DFT results

| Compound | Case | Functional | Remark | Energy required to desorb the volatile reaction product [eV] |
|---|---|---|---|---|
| Si(111), with one H on each top Si atom | etch step (*Si)3Si• + Cl2(g) → (*Si)3SiCl + Cl(g) (the dangling bond taking Cl from Cl2), 1.15 nm² cell | r²SCAN+rVV10 | not checked against measurements; other bonds change too | 1.54 |
| α-cristobalite SiO2(101) with 4.9 single silanols per nm² | etch step (*O)GeF3 + HCl(g) → *OH + GeClF3(g) (HCl breaking the last Ge-O back bond; once the site has reacted with 2 HF; Ge in place of the reacting Si atom; the site also has a dative bond to *OH), 1.63 nm² cell | HSE06-D3(BJ)//r²SCAN+rVV10 | not checked against measurements; a better way to the gas may need less | 0.52 |